DFT results

Calculations on the (211) facet of ScTiTaOs4Al (space group P4/mmm, No. 123) with DFT (r2SCAN) yield an E_surf of 3.1 J m-2.